Q: What does r²SCAN on r²SCAN+rVV10 geometries give for a freestanding Hf0.5Zr0.5O2 membrane with (100) faces and 8 cation layers, derived from the tetragonal P42/nmc polymorph (indexed on a 3.6 × 3.6 × 5.2 Å cell, Hf and Zr in alternate planes, with 1 × (O replaced by NH) on each face per 37 Å² cell) (remark: not checked against measurements; it may have no barrier to the lower form; only metastable)?
A: The surface energy (mean of both faces, relative to the crystal and free NH3 and H2O at 0 K) is 2.04 J/m2 and the energy relative to the bulk monoclinic (P21/c) phase and free NH3 and H2O at 0 K is 703.6 meV per cation.